Calculated properties

formula & space group & method & density of electronic states g(E) within roughly 0.4 eV on either side of the Fermi level [states/eV per atom] \\
\hline
monoclinic Zr₈Co₄SnSb₃ & Cm, no. 8 & r2SCAN meta-GGA & 0.730 \\